Computed values

formula & symmetry & theory & states at the Fermi level per eV per atom of its element (Ce 5d) & states at the Fermi level per eV per atom of its element (Ce 4f) & states at the Fermi level per eV per atom of its element (Cu 3d) & states at the Fermi level per eV per atom of its element (P 3p) \\
\hline
CeCu2KP2 & P-3m1 & r2SCAN & 0.16 & 1.39 & 0.028 & 0.047 \\